DFT results

Calculations on Ir(MeCp)(chd) adsorbed on Ir(211) precovered with 7.7 CO per nm² (1.82 nm² cell, chd: 1,3-cyclohexadiene) with rev-vdW-DF2 (remark: an adsorbate's ring lies on the surface, and has nearly left its metal) yield a shortest bond from adsorbate Ir to surface Ir of 2.59 Å, a shortest C–Ir bond length between adsorbate and surface of 2.12 Å, a longest intra-adsorbate C-C bond length of 1.54 Å and a length of the longest Ir-C bond within the adsorbed species of 2.27 Å.